Simulation summary

amorphous In-Ga-Zn oxide (In:Ga:Zn = 3:2:1), O atom (bonded to 2 Ga and 1 Zn; 3.91 Å from the defect) at interstitial H (charge -1; as H on metal; nearest metals Zn at 1.6 Å, In at 1.9 Å, In at 2.8 Å, Ga at 3.1 Å and In at 3.4 Å) | r2SCAN (remark: such values missed their lab check; a learned potential made the glass; usually not the lowest form at this charge; includes a lasting rearrangement of the glass; the sign means little, as η is near 1) | ¹⁷O quadrupolar coupling constant C_Q: 4.75 MHz | quadrupolar asymmetry: 0.91